First-principles data

Formula & Case & Method & Remark & n-type Schottky barrier with polarisation pointing away from the interface [eV] & φ$_{Bn}$ at the interface where P points from the film into the electrode [eV] & Depth of the valence-band maximum below the electrode Fermi level (P away from the interface) [eV] & E$_{F}$ − E$_{V}$ at the interface that the polarisation points towards [eV] \\
\hline
w-Al$_{0.67}$Sc$_{0.33}$N(0001) capacitor (Pt(111) electrodes, shorted, V = 0) & 8 cation planes thick, ordered alloy with zigzag chains of the rarer cation, fcc Pt strained to fit the film, abrupt single-domain model, with 1/3 H added for each outermost cation at its top interface, polarized toward the top interface & TASK on r2SCAN+rVV10 geometries & the same calculation in HSE06 missed its lab check & 2.37 & 2.65 & 1.62 & 1.34 \\
a shorted capacitor of polar (Pca21) Hf0.5Zr0.5O2 (111) between Ti(0001) electrodes & 6 cation planes thick, ordered alloy, hcp Ti strained to fit the film, abrupt single-domain model, polarization counted from cubic fluorite & PBEsol on r2SCAN+rVV10 geometries & the same calculation in HSE06 missed its lab check; the electrode is strained by up to 7.9%; an electrode reconstructed & 0.85 & 0.95 & 3.15 & 3.05 \\
a shorted capacitor of polar (Pca21) Hf0.5Zr0.5O2 (111) between Ru(0001) electrodes & 6 cation planes thick, ordered alloy, hcp Ru strained to fit the film, abrupt single-domain model, polarization counted from cubic fluorite & LDA on r2SCAN+rVV10 geometries & the same calculation in HSE06 missed its lab check & 1.50 & 1.68 & 2.46 & 2.28 \\
short-circuited Mo(110)/Hf$_{0.5}$Zr$_{0.5}$O$_{2}$(001)/Mo(110) capacitor with a polar Pca2_1 film & 8 cation planes thick, ordered alloy, bcc Mo strained to fit the film, abrupt single-domain model, polarization counted from cubic fluorite, with 1/2 F added for each outermost cation at its top interface, polarized toward the top interface & RPBE on r2SCAN+rVV10 geometries & the same calculation in HSE06 missed its lab check & 1.48 & 1.57 & 2.67 & 2.58 \\
ferroelectric o-phase (Pca21) HfO$_{2}$ (001) layer between two grounded Ti-terminated TiN (111) contacts & 8 cation planes thick, rock-salt TiN strained to fit the film, abrupt single-domain model, polarization counted from cubic fluorite & TASK on r2SCAN+rVV10 geometries & the same calculation in HSE06 missed its lab check & 1.58 & 1.56 & 4.27 & 4.29 \\
(001)-oriented ferroelectric KNbO$_{3}$ film (P4mm) sandwiched between short-circuited nickel-terminated NiAl(001) electrodes & 17 cation planes thick, ending in NbO2, CsCl-type NiAl strained to fit the film, abrupt single-domain model & RPBE on r2SCAN+rVV10 geometries & the same calculation in HSE06 missed its lab check; sensitive to the k-mesh; carriers spilled into the film in r2SCAN+rVV10, so barriers and fields reflect a pinned band edge, not the interface & -0.08 & -0.44 & 1.72 & 2.08 \\
a shorted capacitor of tetragonal (P4mm) PbTiO3 (001) between TiN(001) electrodes & 17 cation planes thick, ending in PbO, rock-salt TiN strained to fit the film, abrupt single-domain model & HSE06 band edges on the r2SCAN+rVV10 line-up & this method missed its lab check; the electrode is strained by up to 8.1%; carriers spilled into the film in r2SCAN+rVV10, so barriers and fields reflect a pinned band edge, not the interface & 0.36 & 0.42 & 2.58 & 2.52 \\
hexagonal wurtzite AlN(0001) slab between the N-terminated (111) surfaces of two TiN electrodes shorted together & 8 cation planes thick, rock-salt TiN strained to fit the film, abrupt single-domain model & RPBE on r2SCAN+rVV10 geometries & the same calculation in HSE06 missed its lab check; an electrode reconstructed; sensitive to the k-mesh & 2.40 & 2.78 & 1.95 & 1.57 \\
short-circuited W(110)/Hf$_{0.5}$Zr$_{0.5}$O$_{2}$(001)/W(110) capacitor with a polar Pca2_1 film & 8 cation planes thick, ordered alloy, bcc W strained to fit the film, abrupt single-domain model, polarization counted from cubic fluorite, with Al in place of all the outermost cations and 1/2 O removed for each outermost cation at its top interface, polarized away from the top interface & HSE06 band edges on the r2SCAN+rVV10 line-up & this method missed its lab check & 2.84 & 2.42 & 2.95 & 3.38 \\
a shorted capacitor of polar (Pca21) Hf0.5Zr0.5O2 (001) between Si-ended CoSi2(001) electrodes & 10 cation planes thick, ordered alloy, fluorite-type CoSi2 strained to fit the film, abrupt single-domain model, polarization counted from cubic fluorite & RPBE on r2SCAN+rVV10 geometries & the same calculation in HSE06 missed its lab check; the electrode is strained by up to 5.1% & 1.38 & 1.34 & 2.75 & 2.79 \\
hexagonal wurtzite Al$_{0.67}$Sc$_{0.33}$N(0001) slab between the Rh-terminated (001) surfaces of two RhAl electrodes shorted together & 8 cation planes thick, ordered alloy with zigzag chains of the rarer cation, CsCl-type RhAl strained to fit the film, abrupt single-domain model & PBEsol with a finer k-mesh on r2SCAN+rVV10 geometries & the same calculation in HSE06 missed its lab check; the electrode is strained by up to 5.3% & 1.54 & 0.70 & 1.02 & 1.86 \\
a shorted capacitor of polar (Pca21) Hf0.5Zr0.5O2 (001) between Al(110) electrodes & 8 cation planes thick, ordered alloy, fcc Al strained to fit the film, abrupt single-domain model, polarization counted from cubic fluorite & PBEsol on r2SCAN+rVV10 geometries & the same calculation in HSE06 missed its lab check; the electrode is strained by up to 6.9%; an electrode reconstructed & 0.82 & 1.11 & 3.24 & 2.94 \\
short-circuited SrRuO$_{3}$/BaTiO$_{3}$/SrRuO$_{3}$ (001) capacitor with a tetragonal P4mm film and RuO$_{2}$-terminated electrodes & 17 cation planes thick, ending in BaO, at -2% biaxial strain, cubic perovskite SrRuO3 strained to fit the film, abrupt single-domain model & r2SCAN+rVV10 & the same calculation in HSE06 missed its lab check; sensitive to spin; carriers spilled into the film in r2SCAN+rVV10, so barriers and fields reflect a pinned band edge, not the interface & 1.31 & 0.00 & 0.95 & 2.26 \\
w-Ga$_{0.67}$Sc$_{0.33}$N(0001) capacitor (Pt(111) electrodes, shorted, V = 0) & 8 cation planes thick, ordered alloy with zigzag chains of the rarer cation, fcc Pt strained to fit the film, abrupt single-domain model & HSE06 band edges on the r2SCAN+rVV10 line-up & this method missed its lab check & 2.46 & 2.73 & 1.87 & 1.60 \\
short-circuited Pt(111)/Hf$_{0.5}$Zr$_{0.5}$O$_{2}$(001)/Pt(111) capacitor with a polar Pca2_1 film & 8 cation planes thick, ordered alloy, fcc Pt strained to fit the film, abrupt single-domain model, polarization counted from cubic fluorite & LDA on r2SCAN+rVV10 geometries & the same calculation in HSE06 missed its lab check; the electrode is strained by up to 5.7%; an electrode reconstructed & 2.41 & 2.52 & 1.57 & 1.45 \\
w-Al$_{0.67}$Sc$_{0.33}$N(0001) capacitor (Al(001) electrodes, shorted, V = 0) & 8 cation planes thick, ordered alloy with zigzag chains of the rarer cation, fcc Al strained to fit the film, abrupt single-domain model & TASK on r2SCAN+rVV10 geometries & the same calculation in HSE06 missed its lab check; an electrode reconstructed & 0.81 & 1.61 & 3.20 & 2.40 \\
hexagonal wurtzite GaN(0001) slab between the Ti-terminated (111) surfaces of two TiN electrodes shorted together & 8 cation planes thick, rock-salt TiN strained to fit the film, abrupt single-domain model & PBEsol on r2SCAN+rVV10 geometries & the same calculation in HSE06 missed its lab check; the electrode is strained by up to 6.6%; carriers spilled into the film in r2SCAN+rVV10, so barriers and fields reflect a pinned band edge, not the interface; in GaN, electron barriers came out too high and hole barriers too low & -0.10 & 0.49 & 2.00 & 1.41 \\
shorted capacitor of polar (Pca21) Hf0.5Zr0.5O2 (001) on Ti-ended TiN(111) and under W(110) & 8 cation planes thick, ordered alloy, rock-salt TiN and bcc W strained to fit the film, abrupt single-domain model, polarization counted from cubic fluorite, polarized away from the top interface & TASK on r2SCAN+rVV10 geometries & the same calculation in HSE06 missed its lab check; the film became distorted at an interface & 1.63 & 0.63 & 3.67 & 4.67 \\
ferroelectric o-phase (Pca21) HfO$_{2}$ (001) layer between two grounded Ta-terminated TaN (111) contacts & 8 cation planes thick, rock-salt TaN strained to fit the film, abrupt single-domain model, polarization counted from cubic fluorite & r2SCAN+rVV10 & the same calculation in HSE06 missed its lab check; an electrode reconstructed & 1.27 & 1.94 & 3.73 & 3.06 \\
short-circuited SrRuO$_{3}$/PbTiO$_{3}$/SrRuO$_{3}$ (001) capacitor with a tetragonal P4mm film and SrO-terminated electrodes & 9 cation planes thick, ending in TiO2, cubic perovskite SrRuO3 strained to fit the film, abrupt single-domain model, polarity named as it started & spin-polarized r2SCAN+rVV10 on geometries relaxed without spin & the same calculation in HSE06 missed its lab check; the film is so thin that its interfaces distort its middle; the film lost most of its polarization as it relaxed; sensitive to spin & 0.64 & 0.61 & 1.18 & 1.21 \\
hexagonal wurtzite Al$_{0.67}$Sc$_{0.33}$N(0001) slab between the Ti-terminated (111) surfaces of two TiN electrodes shorted together & 8 cation planes thick, ordered alloy with zigzag chains of the rarer cation, rock-salt TiN strained to fit the film, abrupt single-domain model, with 1/3 N removed for each outermost cation at its top interface, polarized away from the top interface & r2SCAN+rVV10 & the same calculation in HSE06 missed its lab check; the electrode is strained by up to 5.6% & 0.43 & 1.81 & 2.96 & 1.58 \\
RuAl(110)/wz-AlN(0001)/RuAl(110) stack in short circuit & 8 cation planes thick, CsCl-type RuAl strained to fit the film, abrupt single-domain model & PBEsol with a finer k-mesh on r2SCAN+rVV10 geometries & the same calculation in HSE06 missed its lab check; the electrode is strained by up to 6.2%; an electrode reconstructed & 2.21 & 2.50 & 2.02 & 1.73 \\
short-circuited Pt/PbTiO$_{3}$/Pt heterostructure (tetragonal P4mm film, all layers (001)-oriented) & 9 cation planes thick, ending in TiO2, fcc Pt strained to fit the film, abrupt single-domain model & HSE06 band edges on the r2SCAN+rVV10 line-up & this method missed its lab check; the film is so thin that its interfaces distort its middle; a band edge is near the Fermi level in r2SCAN+rVV10, so carriers may spill into the film & 1.21 & 0.59 & 1.69 & 2.31 \\
short-circuited V/BaTiO$_{3}$/V heterostructure (tetragonal P4mm film, all layers (001)-oriented) & 16 cation planes thick, ending in TiO2 below and BaO above, bcc V strained to fit the film, abrupt single-domain model, polarized away from the top interface & PBEsol with a finer k-mesh on r2SCAN+rVV10 geometries & the same calculation in HSE06 missed its lab check; the electrode is strained by up to 5.9%; carriers spilled into the film in r2SCAN+rVV10, so barriers and fields reflect a pinned band edge, not the interface & -0.39 & 0.01 & 2.21 & 1.82 \\